According to PBE+D3(BJ), V3S4Se2 (P-3m1) (+0.5% uniaxial strain along [11-20]) has a lattice parameter a of 3.204 Å, a c of 17.22 Å, a mass density of 4.748 g/cm^3, an average nearest-neighbor distance of 2.368 Å, a smallest first-neighbour distance of vanadium of 2.328 Å and a distance from vanadium to the furthest atom in its first coordination sphere of 2.478 Å.

According to DFT (PBEsol), AuIn (P4/mmm, tetragonal) has a DOS within ~0.2 eV of E_F of 0.282 states/eV per atom and an avg. Fermi velocity v_F of 12.37 10⁵ m/s.

According to revTPSS, a 2D sheet of GaSe has an E_vac − E_CBM of 3.59 eV.

According to SevenNet-0 (machine-learned potential), InGaSn2O6 (R3, rhombohedral) (remark: without LO-TO splitting) has a highest-frequency Γ mode without LO–TO splitting of 603 1/cm.